Calculated properties

crystal & symmetry & system & functional & remark & result \\
\hline
loss of Br⁻ from SnH$_{2}$Br on gas-phase electron attachment to leave neutral SnH$_{2}$ & - & - & r²SCAN-D4//ωB97X-D3(BJ) & not checked against measurements & thermochemical threshold energy at 0 K -0.77 eV \\
loss of Cl⁻ from TaHCl on gas-phase electron attachment to leave neutral TaH & - & - & ωB97M-V//ωB97X-D3(BJ) & not checked against measurements; includes a large, rough spin-orbit shift; a ground state's spin is unsure & thermochemical threshold energy at 0 K 1.13 eV \\
5-cation-layer α-Ga$_{2}$O$_{3}$(11$\bar{2}$0) slab (corundum, R$\bar{3}$c) in vacuum & - & indexed with a = 5.0 Å, b = 5.0 Å, c = 13.4 Å, no adsorbates & r²SCAN+rVV10 & not checked against measurements & surface stress along the cell's 5.33 Å edge (positive if tensile) 1.37 N/m; surface stress perpendicular to the cell's 5.33 Å edge (positive if tensile) 3.83 N/m; magnitude of the shear surface stress along the cell's 5.33 Å edge 1.19 N/m \\
the aqueous conversion of [TeCl3(OH)(H2O)] (distorted square pyramidal, singlet) to [TeCl3(OH)] (seesaw, singlet) & - & balanced by liquid water & LC-ωPBE-D3(BJ)/SMD//B3LYP-D4 with no outer waters & not checked against measurements & standard Gibbs energy change at 25 °C 4.3 kJ/mol \\
Li substituting for Ru in amorphous Ru$_{50}$Ta$_{50}$ & - & sample mean, one value per site & r²SCAN & not checked against measurements; a learned potential made the glass; only 2 sites gave a value & substitution energy (against bulk Li and bulk Ru) 0.92 eV \\
h-boron nitride & P6$_{3}$/mmc & As$_{i}$ & r²SCAN+rVV10 with HSE06 band edges & a lower state may be missing; an unsure finite-size correction; the host's gap may be too narrow & transition level above valence band (+2/+1) 0.64 eV; transition level below conduction band (+2/+1) 4.88 eV \\
Si-substituted Pca2₁ HfO$_{2}$, 9.38% of cation sites & - & no applied stress, one SQS realization with cell contents Hf$_{29}$Si$_{3}$O$_{64}$ & LDA & not checked against measurements; uncertain, as one strain is very soft & Hill bulk modulus 192 GPa; Hill shear modulus 70 GPa \\
adsorbed HF on Si(111):F with every surface Si site bearing one F & - & adsorbed as the whole molecule, 0.87 per square nanometre & RPA@PBEsol//r²SCAN+rVV10 & not checked against measurements; an idealized termination & adsorption energy (negative if bound) -0.01 eV \\
WS$_{2}$ multilayer with 3 layers ordered AbA, CaC, AbA from bottom to top & - & stacking written from the bottom layer up, anion sites capitalized & LDA & not checked against measurements & lattice constant (fixed at the lone layer's) 3.131 Å; electrostatic potential step (vacuum above minus below) 0.0 mV; out-of-plane 2D polarization (positive upward) 0.000 pC/m \\
CH$_{3}$CCH* → CH$_{3}$CC* + H* step on ruthenium/silicon-terminated CsCl-type RuSi(110) & - & - & rev-vdW-DF2 & - & C-H distance in the transition state (breaking bond) 1.57 Å; magnitude of the transition state's imaginary frequency (rigid slab) 825 cm-1; net Bader charge on the adsorbate in the transition state -0.91 e; zero-point correction to the forward barrier -0.16 eV \\
3C-SiC (F-43m) with Al on 3.7% of the C sites (1.8×10²¹ cm⁻³) & - & periodic array of neutral dopants, at the undoped r2SCAN lattice, no spin-orbit coupling & r²SCAN & not checked against measurements; the valence band edge is ill-defined & calculated mean energy of the second-lowest minority-spin impurity band in the gap (above the valence band edge) 1.52 eV; calculated bottom of the second-lowest minority-spin impurity band in the gap (above the valence band edge) 1.20 eV; calculated top of the second-lowest minority-spin impurity band in the gap (above the valence band edge) 1.85 eV; filling of the second-lowest minority-spin impurity band in the gap 54 %; share on Al of the second-lowest minority-spin impurity band in the gap 20 %; share on Al's neighbors of the second-lowest minority-spin impurity band in the gap 31 % \\
gas-phase ion-pair dissociation e⁻ + GeH(NH$_{2}$)$_{3}$ → Ge(NH$_{2}$)$_{3}$⁺ + H⁻ + e⁻ & - & - & ωB97M-V//ωB97X-D3(BJ) & not checked against measurements & thermochemical threshold energy at 0 K 8.68 eV \\